Calculated properties

- triclinic Fe2RuCl6 (P-1, #2): r2SCAN+rVV10 V/N 20.5 A^3/atom
- rhombohedral As (R3m, #160): r2SCAN+rVV10 density ρ 5.49 g/cm3, energy relative to competing phases 100 meV/atom, cohesive energy (E_coh) 2.96 eV per atom, electronic DOS g(E_F) 0.39 per eV per atom; vs experimental value: As (R-3m): cohesive energy = 2.96 eV per atom (0 K); As (grey metallic (rhombohedral), R-3m): density = 5.72 g/cm³
- CsTl2Au3Te3 (R-3c), no spin: r2SCAN+rVV10 formation energy from the elements -0.36 eV per atom
- Ag2CrO2 (P-3m1): PBEsol+DMFT at 600 K DMFT magnetic-ion character of the band-edge states (lesser of the two edge values, 0 if there is no gap or a broad band defines it) 0.0 %, DMFT average long-lived local moment per Cr atom 2.9 μ_B